{"compound": "Si₄₀O₄₀N₁₈C₁₀H₁₄ model of amorphous SiOCN with 11 at.% hydrogen", "system": "reaction Si-N + H2 → Si-H + H-N of one molecule with one Si-N bond, at one 1.73 Å bond picked for a low transition state, with the attacked Si bonded to 2 O, 1 N and 1 C, and the leaving N to 3 Si at angles of 107° and 135° to the bond", "method": "PBE0-D3(BJ) on r2SCAN+rVV10 geometries", "remark": "the glass is a bond-switching model", "calculated electronic gap of the cell at k = 0 before the gas molecule enters [eV]": 6.67, "calculated supercell band gap at Γ with the unreacted molecule nearby [eV]": 6.75}
{"compound": "hydrogenated amorphous SiCN with 39 atomic percent hydrogen (simulated as Si₃₆N₂₂C₂₈H₅₄)", "system": "reaction Si-N + HBr → Si-Br + H-N of one molecule with one Si-N bond, at one 1.76 Å bond picked for a low transition state, with the attacked Si bonded to 1 H, 1 N and 2 C, and the leaving N to 3 Si at angles of 112° and 128° to the bond", "method": "PBE0-D3(BJ) on r2SCAN+rVV10 geometries", "remark": "the glass is a bond-switching model; the molecule is no longer intact at the start", "calculated supercell band gap at Γ with the unreacted molecule nearby [eV]": 5.55}
{"compound": "hydrogenated amorphous SiCN with 21 atomic percent hydrogen (simulated as Si₄₆N₃₂C₂₆H₂₈)", "system": "reaction Si-N + H2O → Si-OH + H-N of one molecule with one Si-N bond, at one 1.79 Å bond picked for a low transition state and for a low product, with the attacked Si bonded to 1 H and 3 N, and the leaving N to 3 Si at angles of 89° and 120° to the bond", "method": "PBE0-D3(BJ) on r2SCAN+rVV10 geometries", "remark": "the glass is a bond-switching model; this glass's gap and easiest reactions may be those of defects; the highest of 2 saddles", "calculated band gap E_g at Γ for the transition structure [eV]": 3.07}
{"compound": "densified amorphous SiO2", "system": "reaction Si-O + H2O → Si-OH + H-O of one molecule with one Si-O bond, at one 1.65 Å bond picked for a low transition state, with the attacked Si bonded to 4 O, and the leaving O to 2 Si at an angle of 123° to the bond", "method": "PBE0-D3(BJ) on r2SCAN+rVV10 geometries", "remark": "the glass is a bond-switching model", "calculated electronic gap of the cell at k = 0 before the gas molecule enters [eV]": 8.34, "calculated supercell band gap at Γ with the unreacted molecule nearby [eV]": 7.73, "calculated band gap E_g at Γ for the transition structure [eV]": 8.04, "calculated zone-center band gap of the reacted supercell [eV]": 8.21}
{"compound": "phosphosilicate glass (P/Si molar ratio 0.125, simulated as Si₃₂P₄O₇₄)", "system": "reaction P-O + H2O → P-OH + H-O of one molecule with one P-O bond, at one 1.56 Å bond picked for a low transition state, with the attacked P bonded to 4 O, and the leaving O to 1 P and 1 Si at an angle of 153° to the bond", "method": "PBE0-D3(BJ) on r2SCAN+rVV10 geometries", "remark": "the glass is a bond-switching model; the highest of 2 saddles; the H passes by way of another atom; a higher saddle may lie on the way", "calculated band gap E_g at Γ for the transition structure [eV]": 6.95}
{"compound": "a-Si₂N₂O", "system": "reaction Si-O + HCl → Si-Cl + H-O of one molecule with one Si-O bond, at one 1.63 Å bond picked as typical, with the attacked Si bonded to 2 O and 2 N, and the leaving O to 2 Si at an angle of 135° to the bond", "method": "PBE0-D3(BJ) on r2SCAN+rVV10 geometries", "remark": "a learned potential made the glass; the molecule splits at another bond first", "calculated zone-center band gap of the reacted supercell [eV]": 5.41}
{"compound": "a-Y₂Si₂O₇", "system": "reaction Y-O + H2O → Y-OH + H-O of one molecule with one Y-O bond, at one 2.37 Å bond picked as typical, with the attacked Y bonded to 7 O, and the leaving O to 1 Si and 2 Y at angles of 87° and 129° to the bond", "method": "PBE0-D3(BJ) on r2SCAN+rVV10 geometries", "remark": "a learned potential made the glass", "calculated electronic gap of the cell at k = 0 before the gas molecule enters [eV]": 6.63, "calculated supercell band gap at Γ with the unreacted molecule nearby [eV]": 6.70}
{"compound": "hydrogenated amorphous silicon carbide (SiC:H) with 42% H (modelled as Si40C44H60)", "system": "reaction Si-C + HF → Si-F + H-C of one molecule with one Si-C bond, at one 1.92 Å bond picked as typical, with the attacked Si bonded to 4 C, and the leaving C to 2 H and 2 Si at angles of 103°, 109° and 120° to the bond", "method": "PBE0-D3(BJ) on r2SCAN+rVV10 geometries", "remark": "the glass is a bond-switching model; the highest of 2 saddles", "calculated band gap E_g at Γ for the transition structure [eV]": 3.56}
{"compound": "BPSG with an atomic ratio B:P:Si = 3:2:14 (modeled as Si₂₈B₆P₄O₇₅)", "system": "reaction P-O + H2O → P-OH + H-O of one molecule with one P-O bond, at one 1.57 Å bond picked for a low transition state, with the attacked P bonded to 4 O, and the leaving O to 1 P and 1 Si at an angle of 128° to the bond", "method": "PBE0-D3(BJ) on r2SCAN+rVV10 geometries", "remark": "the glass is a bond-switching model; the highest of 2 saddles; the H passes by way of another atom; a higher saddle may lie on the way", "calculated band gap E_g at Γ for the transition structure [eV]": 7.33}
{"compound": "amorphous SiO2 with one OH group to six Si (modelled as Si36O75H6)", "system": "reaction Si-OH + HF → Si-F + H2O of one molecule with one Si-OH bond, at one 1.62 Å bond picked for a low transition state, with the attacked Si bonded to 4 O, and the leaving O to 1 H and 1 Si at an angle of 122° to the bond", "method": "r2SCAN+rVV10", "remark": "the glass is a bond-switching model; the highest of 2 saddles", "calculated band gap E_g at Γ for the transition structure [eV]": 6.19}
{"compound": "Si₂₈B₂₄N₅₄C₈H₁₀ model of amorphous SiBCN with 8 at.% hydrogen", "system": "reaction B-C + NH3 → B-NH2 + H-C of one molecule with one B-C bond, at one 1.55 Å bond picked as typical, with the attacked B bonded to 2 N and 1 C, and the leaving C to 2 B and 2 Si at angles of 99°, 111° and 118° to the bond", "method": "r2SCAN+rVV10", "remark": "the glass is a bond-switching model; this glass's gap and easiest reactions may be those of defects", "calculated electronic gap of the cell at k = 0 before the gas molecule enters [eV]": 2.67, "calculated supercell band gap at Γ with the unreacted molecule nearby [eV]": 2.57, "calculated band gap E_g at Γ for the transition structure [eV]": 2.64, "calculated zone-center band gap of the reacted supercell [eV]": 2.66}
{"compound": "hydrogenated amorphous silicon nitride (SiN:H) with 20% H (modelled as Si44N62H26)", "system": "reaction Si-N + NH3 → Si-NH2 + H-N of one molecule with one Si-N bond, at one 1.72 Å bond picked as typical, with the attacked Si bonded to 4 N, and the leaving N to 3 Si at angles of 123° and 147° to the bond", "method": "r2SCAN+rVV10", "remark": "the glass is a bond-switching model", "calculated electronic gap of the cell at k = 0 before the gas molecule enters [eV]": 4.42, "calculated supercell band gap at Γ with the unreacted molecule nearby [eV]": 4.50}
{"compound": "amorphous sp²-bonded BN", "system": "reaction B-N + HF → B-F + H-N of one molecule with one B-N bond, at one 1.48 Å bond picked for a low transition state, with the attacked B bonded to 3 N, and the leaving N to 3 B at angles of 102° and 143° to the bond", "method": "PBE0-D3(BJ) on r2SCAN+rVV10 geometries", "remark": "the glass is a bond-switching model; the highest of 2 saddles; the H passes by way of another atom", "calculated band gap E_g at Γ for the transition structure [eV]": 4.07}
{"compound": "organosilicate glass (SiCOH) with two methyl groups to three Si (modelled as Si27C18O45H54)", "system": "reaction Si-O + NH3 → Si-NH2 + H-O of one molecule with one Si-O bond, at one 1.61 Å bond picked as typical, with the attacked Si bonded to 4 O, and the leaving O to 2 Si at an angle of 145° to the bond", "method": "PBE0-D3(BJ) on r2SCAN+rVV10 geometries", "remark": "the glass is a bond-switching model", "calculated electronic gap of the cell at k = 0 before the gas molecule enters [eV]": 7.88, "calculated supercell band gap at Γ with the unreacted molecule nearby [eV]": 6.87, "calculated band gap E_g at Γ for the transition structure [eV]": 7.33, "calculated zone-center band gap of the reacted supercell [eV]": 7.54}
{"compound": "a-Hf₂Si₂O₅N₂", "system": "reaction Hf-N + H2O → Hf-OH + H-N of one molecule with one Hf-N bond, at one 2.08 Å bond picked for a low transition state and for a low product, with the attacked Hf bonded to 3 N and 2 O, and the leaving N to 1 Si and 2 Hf at angles of 97° and 117° to the bond", "method": "PBE0-D3(BJ) on r2SCAN+rVV10 geometries", "remark": "a learned potential made the glass", "calculated electronic gap of the cell at k = 0 before the gas molecule enters [eV]": 4.85, "calculated supercell band gap at Γ with the unreacted molecule nearby [eV]": 4.81}
{"compound": "a-Al₂O₃", "system": "reaction Al-O + H2S → Al-SH + H-O of one molecule with one Al-O bond, at one 1.75 Å bond picked as typical, with the attacked Al bonded to 4 O, and the leaving O to 3 Al at angles of 123° and 132° to the bond", "method": "r2SCAN+rVV10", "remark": "a learned potential made the glass", "calculated electronic gap of the cell at k = 0 before the gas molecule enters [eV]": 4.31, "calculated supercell band gap at Γ with the unreacted molecule nearby [eV]": 4.21}
{"compound": "a-HfSiO₄", "system": "reaction Hf-O + H2 → Hf-H + H-O of one molecule with one Hf-O bond, at one 1.94 Å bond picked for a low transition state and for a low product, with the attacked Hf bonded to 7 O, and the leaving O to 2 Hf at an angle of 122° to the bond", "method": "PBE0-D3(BJ) on r2SCAN+rVV10 geometries", "remark": "a learned potential made the glass", "calculated electronic gap of the cell at k = 0 before the gas molecule enters [eV]": 6.72, "calculated supercell band gap at Γ with the unreacted molecule nearby [eV]": 6.89}
{"compound": "organosilicate glass (SiCOH) with one methyl group to three Si (modelled as Si30C10O55H30)", "system": "reaction Si-CH3 + HCl → Si-Cl + CH4 of one molecule with one Si-CH3 bond, at one 1.83 Å bond picked as typical, with the attacked Si bonded to 3 O and 1 C, and the leaving C to 3 H and 1 Si at angles of 109°, 111° and 112° to the bond", "method": "PBE0-D3(BJ) on r2SCAN+rVV10 geometries", "remark": "the glass is a bond-switching model", "calculated electronic gap of the cell at k = 0 before the gas molecule enters [eV]": 7.95, "calculated supercell band gap at Γ with the unreacted molecule nearby [eV]": 7.91, "calculated band gap E_g at Γ for the transition structure [eV]": 6.57, "calculated zone-center band gap of the reacted supercell [eV]": 7.95}
{"compound": "amorphous organosilicate dielectric (SiCOH) containing one -CH3 group per silicon atom (simulated as Si₂₂C₂₂O₃₃H₆₆)", "system": "reaction Si-CH3 + HCl → Si-Cl + CH4 of one molecule with one Si-CH3 bond, at one 1.84 Å bond picked as typical, with the attacked Si bonded to 3 O and 1 C, and the leaving C to 3 H and 1 Si at angles of 109°, 112° and 112° to the bond", "method": "PBE0-D3(BJ) on r2SCAN+rVV10 geometries", "remark": "the glass is a bond-switching model", "calculated electronic gap of the cell at k = 0 before the gas molecule enters [eV]": 7.60, "calculated supercell band gap at Γ with the unreacted molecule nearby [eV]": 7.74, "calculated band gap E_g at Γ for the transition structure [eV]": 6.64, "calculated zone-center band gap of the reacted supercell [eV]": 7.66}
{"compound": "a-MgSiO₃", "system": "reaction Si-O + NH3 → Si-NH2 + H-O of one molecule with one Si-O bond, at one 1.65 Å bond picked for a low transition state, with the attacked Si bonded to 4 O, and the leaving O to 1 Si and 2 Mg at angles of 93° and 113° to the bond", "method": "PBE0-D3(BJ) on r2SCAN+rVV10 geometries", "remark": "a learned potential made the glass; the highest of 2 saddles", "calculated band gap E_g at Γ for the transition structure [eV]": 6.34}
{"compound": "a-SiOC (9 at.% C, H-free, Si₄₂C₁₀O₆₄ supercell)", "system": "reaction Si-C + HF → Si-F + H-C of one molecule with one Si-C bond, at one 1.97 Å bond picked for a low transition state, with the attacked Si bonded to 2 O and 2 C, and the leaving C to 4 Si at angles of 84°, 104° and 129° to the bond", "method": "PBE0-D3(BJ) on r2SCAN+rVV10 geometries", "remark": "the glass is a bond-switching model", "calculated electronic gap of the cell at k = 0 before the gas molecule enters [eV]": 6.84, "calculated supercell band gap at Γ with the unreacted molecule nearby [eV]": 6.81, "calculated band gap E_g at Γ for the transition structure [eV]": 6.79, "calculated zone-center band gap of the reacted supercell [eV]": 6.78}
{"compound": "a-AlN", "system": "reaction Al-N + HF → Al-F + H-N of one molecule with one Al-N bond, at one 1.9 Å bond picked as typical, with the attacked Al bonded to 4 N, and the leaving N to 4 Al at angles of 112°, 116° and 121° to the bond", "method": "r2SCAN+rVV10", "remark": "a learned potential made the glass; the molecule falls apart with no barrier; the attacked bond doesn't fully break", "calculated zone-center band gap of the reacted supercell [eV]": 3.00}
{"compound": "a-Al₂SiO₅", "system": "reaction Al-O + H2O → Al-OH + H-O of one molecule with one Al-O bond, at one 1.8 Å bond picked as typical, with the attacked Al bonded to 4 O, and the leaving O to 3 Al at angles of 123° and 127° to the bond", "method": "PBE0-D3(BJ) on r2SCAN+rVV10 geometries", "remark": "a learned potential made the glass", "calculated electronic gap of the cell at k = 0 before the gas molecule enters [eV]": 6.47, "calculated supercell band gap at Γ with the unreacted molecule nearby [eV]": 6.56}
{"compound": "amorphous HfO2", "system": "reaction Hf-O + H2O → Hf-OH + H-O of one molecule with one Hf-O bond, at one 2.08 Å bond picked for a low transition state, with the attacked Hf bonded to 6 O, and the leaving O to 3 Hf at angles of 106° and 147° to the bond", "method": "PBE0-D3(BJ) on r2SCAN+rVV10 geometries", "remark": "a learned potential made the glass", "calculated electronic gap of the cell at k = 0 before the gas molecule enters [eV]": 6.44, "calculated supercell band gap at Γ with the unreacted molecule nearby [eV]": 6.50}
{"compound": "amorphous organosilicate dielectric (SiCOH) with a CH₂ bridge fraction of 0.25 (model composition Si₃₂C₁₆O₄₈H₃₂)", "system": "reaction Si-C + HCl → Si-Cl + H-C of one molecule with one Si-C bond, at one 1.86 Å bond picked as typical, with the attacked Si bonded to 2 O and 2 C, and the leaving C to 2 H and 2 Si at angles of 107°, 110° and 115° to the bond", "method": "PBE0-D3(BJ) on r2SCAN+rVV10 geometries", "remark": "the glass is a bond-switching model", "calculated electronic gap of the cell at k = 0 before the gas molecule enters [eV]": 7.13, "calculated supercell band gap at Γ with the unreacted molecule nearby [eV]": 7.16, "calculated band gap E_g at Γ for the transition structure [eV]": 6.18, "calculated zone-center band gap of the reacted supercell [eV]": 7.18}
{"compound": "a-CaMgSi₂O₆", "system": "reaction Ca-O + H2O → Ca-OH + H-O of one molecule with one Ca-O bond, at one 2.24 Å bond picked for a low transition state, with the attacked Ca bonded to 5 O, and the leaving O to 1 Si, 1 Mg and 1 Ca at angles of 99° and 107° to the bond", "method": "PBE0-D3(BJ) on r2SCAN+rVV10 geometries", "remark": "a learned potential made the glass; the attacked bond doesn't fully break", "calculated band gap E_g at Γ for the transition structure [eV]": 6.70, "calculated zone-center band gap of the reacted supercell [eV]": 6.66}
{"compound": "a-ZrSiO₄", "system": "reaction Si-O + H2O → Si-OH + H-O of one molecule with one Si-O bond, at one 1.58 Å bond picked as typical, with the attacked Si bonded to 4 O, and the leaving O to 1 Si and 1 Zr at an angle of 140° to the bond", "method": "PBE0-D3(BJ) on r2SCAN+rVV10 geometries", "remark": "a learned potential made the glass", "calculated electronic gap of the cell at k = 0 before the gas molecule enters [eV]": 6.17, "calculated supercell band gap at Γ with the unreacted molecule nearby [eV]": 6.12}
{"compound": "a-InGaZnO₄", "system": "reaction Ga-O + H2 → Ga-H + H-O of one molecule with one Ga-O bond, at one 2.01 Å bond picked as typical, with the attacked Ga bonded to 5 O, and the leaving O to 2 Ga and 2 Zn at angles of 89°, 106° and 126° to the bond", "method": "r2SCAN+rVV10", "remark": "a learned potential made the glass; reducing the cations instead may be far more favourable", "calculated band gap E_g at Γ for the transition structure [eV]": 1.52, "calculated zone-center band gap of the reacted supercell [eV]": 1.59}
{"compound": "a-HfAl₂O₅", "system": "reaction Hf-O + HF → Hf-F + H-O of one molecule with one Hf-O bond, at one 2.12 Å bond picked as typical, with the attacked Hf bonded to 8 O, and the leaving O to 3 Hf at angles of 90° and 95° to the bond", "method": "PBE0-D3(BJ) on r2SCAN+rVV10 geometries", "remark": "a learned potential made the glass; the molecule falls apart with no barrier", "calculated zone-center band gap of the reacted supercell [eV]": 6.25}
{"compound": "a-MgAl₂O₄", "system": "reaction Al-O + H2O → Al-OH + H-O of one molecule with one Al-O bond, at one 1.91 Å bond picked as typical, with the attacked Al bonded to 6 O, and the leaving O to 3 Al and 1 Mg at angles of 91°, 95° and 166° to the bond", "method": "PBE0-D3(BJ) on r2SCAN+rVV10 geometries", "remark": "a learned potential made the glass", "calculated electronic gap of the cell at k = 0 before the gas molecule enters [eV]": 6.05, "calculated supercell band gap at Γ with the unreacted molecule nearby [eV]": 6.12, "calculated band gap E_g at Γ for the transition structure [eV]": 6.19, "calculated zone-center band gap of the reacted supercell [eV]": 6.11}
{"compound": "a-Ta₂O₅", "system": "reaction Ta-O + H2 → Ta-H + H-O of one molecule with one Ta-O bond, at one 2.02 Å bond picked as typical, with the attacked Ta bonded to 6 O, and the leaving O to 2 Ta at an angle of 167° to the bond", "method": "PBE0-D3(BJ) on r2SCAN+rVV10 geometries", "remark": "a learned potential made the glass; reducing the cations instead may be far more favourable; the attacked bond doesn't fully break", "calculated zone-center band gap of the reacted supercell [eV]": 5.47}